Calculated properties

Q: What does r2SCAN-D4//ωB97X-D3(BJ) give for the gas-phase Hhfac-elimination reaction Ir(hfac)(CO)2 + N2H4 → Ir(NH2NH)(CO)2 + Hhfac (Hhfac: hexafluoroacetylacetone (enol), hfac: hexafluoroacetylacetonate) (remark: the same calculation in ωB97M-V missed its lab check on activation energies)?
A: The transition-state enthalpy at 298 K (relative to the separated reactants, singlet path, step 2 of 2) is 14.1 kJ/mol.

Q: What does PBE0-D3(BJ)//ωB97X-D3(BJ) give for the gas-phase ligand exchange W((CH3)3CN)2(N(CH3)2)2 + BH3 → WH((CH3)3CN)2(N(CH3)2) + BH2N(CH3)2 (remark: not checked against measurements)?
A: The transition-state enthalpy at 298 K (relative to the separated reactants, singlet path, step 2 of 2) is -101.2 kJ/mol.

Task: estimate the ωB97M-V//ωB97X-D3(BJ) result for the gas-phase proton-transfer reaction W(NH2)2Cl4 + NH3 → W(NH2)3Cl3 + HCl (remark: this method missed its lab check on activation energies).
Answer: transition-state enthalpy at 298 K (relative to the separated reactants, singlet path, step 1 of 2) 18.6 kJ/mol

Task: estimate the PW6B95-D3(BJ)//ωB97X-D3(BJ) result for the ligand-exchange pathway from Pt(CH2CHCH2)2 + Si2H6 to PtH(CH2CHCH2) + CH2CHCH2SiH2SiH3 in the gas phase (remark: not checked against measurements; a lower saddle may exist).
Answer: transition-state enthalpy at 298 K (relative to the separated reactants, singlet path, step 1 of 2) 19.4 kJ/mol